a (100)-oriented Y3AsS2 surface (Immm, orthorhombic) (t_film = 7.9 Å) was studied in mBEEF, where its computed band-gap energy equals 0.00 eV. A neutral W-on-Nb antisite (site 2 of 2) in NbWS4 (R3m) (36-atom cell) was studied in r2SCAN+D3(BJ), where its mean radial shift ⟨Δr⟩ of the defect's first neighbours (negative if inward) equals -0.046 Å and its maximum host-atom displacement equals 0.049 Å. Neutral V_Ga in GaAl4N5 (Cm, monoclinic) (50-atom supercell, referenced to the pure elements) was studied in MACE-MPA-0 (machine-learned potential), where its E_form equals 6.23 eV. Ge_Ga in LaIr2Ga2 (I4/mmm, tetragonal) (1/10 substitution) was studied in r2SCAN, where its lattice constant a equals 4.289 Å, its c-axis lattice parameter equals 10.24 Å, its mean distance between the dopant and its 5 nearest neighbours equals 2.496 Å and its atomic volume change ΔΩ/Ω_0 equals -0.022 %.